First-principles data

Crystal  Space group  Theory  Sb 5s orbital occupancy per atom  Antimony 5s band centre (filled states only, Fermi level at zero) [eV]  Sb 5p orbital occupancy per atom  Antimony 5p band centre (filled states only, Fermi level at zero) [eV]  P 3p orbital occupancy per atom  Phosphorus 3p band centre (filled states only, Fermi level at zero) [eV]
tetragonal LaPt7Sb2P2  #139  r2SCAN meta-GGA  1.8  -9.25  3.1  -3.42  3.4  -5.35